Simulation summary

Formula  Space group  System  Functional  Remark  Result
gaseous Ti(NMe2)4(NCMe)  -  NCMe: acetonitrile  PBE0-D3(BJ)  -  dipole moment 3.29 D; HOMO energy -5.85 eV; theoretical HOMO-LUMO gap 5.35 eV; zero-point energy 979.3 kJ/mol; standard entropy at 298 K 708 J/(mol K); harmonic wavenumber of the strongest infrared band 990 cm-1
the gas-phase dissociative electron attachment e⁻ + tBuNHNH2 → (CH3)2CNHNH2⁻ (as loosely held pieces) + CH3  -  parent molecule: tert-butylhydrazine  B2GP-PLYP-D3(BJ)//ωB97X-D3(BJ)  not checked against measurements  thermochemical threshold energy at 0 K 1.81 eV
B2 NiAl  Pm-3m  Au on Ni's site  GGA-PBEsol  not checked against measurements  relaxation volume 8.6 Å³; slope of the formation energy with tensile biaxial strain in the (001) plane -64 meV/%; slope of the formation energy with tensile strain under uniaxial stress along [100] -19 meV/%
rupture of the Si–N linkage upon H2F3⁻ attack on SiF3–NHSiH3 (a molecular model of silicon nitride) in aqueous media  -  microsolvated by 3 extra waters, 1 mol/L etchant, associative route  ωB97M-V/C-PCM//B3LYP-D4  this method missed its lab check  Gibbs energy of the third intermediate relative to the separated reactants (adduct, 25 °C) -53.4 kJ/mol; Gibbs energy of the fourth transition state relative to the separated reactants (H transfer, 25 °C) -34.5 kJ/mol; Gibbs energy of the fourth intermediate relative to the separated reactants (adduct, 25 °C) -42.4 kJ/mol; Gibbs energy of the fifth transition state relative to the separated reactants (Si-N breaks, 25 °C) -19.7 kJ/mol; Gibbs energy of the product complex relative to the separated reactants (25 °C) -55.6 kJ/mol
single W adatom on monolayer h-BN  -  -  rev-vdW-DF2  the same calculation in r2SCAN+rVV10 missed its lab check on metal adatoms  adsorption energy from the free atom (negative if bound) -0.353 eV
Ge(100)(2×1)-Cl, one Cl atop each dimer atom  -  etch step (*Ge)GeCl3 → *GeCl + GeCl2(g) (GeCl2 leaving; once the site has reacted with 2 Cl2), 1.28 nm² surface cell  r2SCAN+rVV10  includes the strain of a crowded layer  Ge-Cl distance at the transition state (a bond that the reaction forms) 2.49 Å; Ge-Cl distance at the transition state (a bond that the reaction breaks) 2.79 Å; Ge-Ge distance at the transition state (a bond that the reaction breaks) 2.56 Å; lower bound on the transition state's imaginary frequency 63 cm-1
β-Si3N4(0001) with 6.0 F and 6.0 NH per nm²  -  recoil ejection of NH from the surface, kick along the outward normal to the group NH as a whole, which has 2 N-Si bonds to the surface and whose N lies 1.32 Å below the highest atom, 1.50 nm² cell at 0 K, one trajectory after a recoil of 12.06 eV  r2SCAN molecular dynamics  -  rise of the NH (at 4.46 fs) 0.54 Å; rise of the NH (at 9.73 fs) 1.06 Å; rise of the NH (at 16.45 fs) 1.57 Å; rise of the NH (at 24.87 fs) 2.06 Å; rise of the NH (at 35.13 fs) 2.55 Å; rise of the NH (at 47.59 fs) 3.02 Å
the reaction Mo(N(CH3)2)2(NH3)* → Mo(N(CH3)2)2(NH2)* + H* on Mo/N-terminated β-Mo2N(001)  -  -  harmonic transition-state theory on r2SCAN+rVV10//rev-vdW-DF2  the same calculation in rev-vdW-DF2 missed its lab check on barriers; the barrier may be too low, as DFT didn't follow the whole path  log10 of the forward rate constant in s⁻¹ (200 °C) 5.0; log10 of the forward rate constant in s⁻¹ (300 °C) 6.3; log10 of the forward rate constant in s⁻¹ (400 °C) 7.2; log10 of the backward rate constant in s⁻¹ (300 °C, per site at unit coverages) 3.3
(101) surface of α-cristobalite SiO2 with a single-silanol density of 4.9 nm⁻²  -  Hf atom (in C2H8HfInO3; bonded to 3 O, and to 2 O of the surface) of the adsorbed product of the step Hf-O-H* + InMe3 → Hf-O-InMe2* + CH4 (earlier: HfCl4 binds at O-H and loses Cl as HCl, then H2O replaces the grafted group's Cl with OH, releasing HCl (three times)), surface coverage 0.61 nm⁻²  HSE06 ΔSCF on r2SCAN+rVV10 geometries  not checked against measurements; the product may have lower forms; less sure for a transition metal in a compound  core-level Hf 4f7/2 binding-energy shift (relative to Hf bonded to 4 Cl in gaseous HfCl4) -1.79 eV
oxygen adatom layer on the silicon-terminated (111) surface of TiSi2 in the C54 structure  -  surface cell area 1.36 nm²  rev-vdW-DF2  the surface itself rearranges; lies above a mixture of thinner and denser layers in rev-vdW-DF2  work function (2.2 per nm²) 4.86 eV; mean Bader charge per adsorbate (2.2 per nm²) -1.46 e; work function (4.4 per nm²) 4.92 eV; mean Bader charge per adsorbate (4.4 per nm²) -1.48 e; work function (6.6 per nm²) 5.27 eV; mean Bader charge per adsorbate (6.6 per nm²) -1.49 e
a-Ir65P35  -  liquid-quenched  r2SCAN on PBEsol geometries  a learned potential made the glass  rough share of the projected density of states at the Fermi level (on Ir) 94 %; rough share of the projected density of states at the Fermi level (on P) 6 %
the gas-phase reaction B(OiPr)3 + H2O → B(OH)(OiPr)2 + iPrOH  -  -  transition-state theory on CCSD(T)//PBE0-D3(BJ)  not checked against measurements; the barrier from the reactants' complex may be much higher  log10 of the rate per molecule in s⁻¹ under 100 Pa of the co-reactant (200 °C) -8.5; log10 of the rate per molecule in s⁻¹ under 100 Pa of the co-reactant (300 °C) -6.6; log10 of the rate per molecule in s⁻¹ under 100 Pa of the co-reactant (400 °C) -5.3
AlMe2Cl adsorbed on the bare AlN(10-10) surface  -  molecular adsorbate, areal density 1.08 nm⁻²  rev-vdW-DF2//r2SCAN+rVV10  not checked against measurements; counts from the monomer, though the vapour can be largely dimers; at best metastable, as a reacted form is lower in r2SCAN+rVV10  adsorption energy (negative if bound) -3.13 eV
gas-phase reaction SiCl3(CH2CH2CH3) + Si(NH2)(OSiH3)3 → SiCl2(NH2)(CH2CH2CH3) + SiCl(OSiH3)3  -  second reactant: a molecular model of an amino group on oxide; surface modeled: silicon oxynitride  PW6B95-D3(BJ)//ωB97X-D3(BJ)  not checked against measurements  reaction enthalpy at 298 K -2.1 kJ/mol
anatase TiO2  -  Cu dopant on a Ti site, charge +2, spin 5/2, about Cs symmetry, nucleus: Ti with 6 O at 1.83 to 2.32 Å, 3.33 Å from the atom with the most spin  PBEsol on HSE06 geometries  hardly checked against measurements for such a metal; a lower, rearranged state exists  isotropic ⁴⁷Ti hyperfine coupling a 1.14 MHz; axial ⁴⁷Ti hyperfine coupling b (A∥ = a + 2b) 0.05 MHz
the reaction RhCl(CO)2* → RhCl(CO)* + CO* on Rh(111) precovered with 6.0 NH per nm²  -  1.01 nm² cell  harmonic transition-state theory on optB88-vdW//rev-vdW-DF2  the same calculation in rev-vdW-DF2 missed its lab check on clean surfaces' barriers; the layer rearranges into a higher form than its reference, and a lower one may exist; may be too fast, as any rise to the separated fragments isn't counted  log10 of the forward rate constant in s⁻¹ (200 °C) 8.9; log10 of the forward rate constant in s⁻¹ (300 °C) 9.6; log10 of the forward rate constant in s⁻¹ (400 °C) 10.1; log10 of the reaction probability per collision from the gas (300 °C, if the layer doesn't block it) 0.0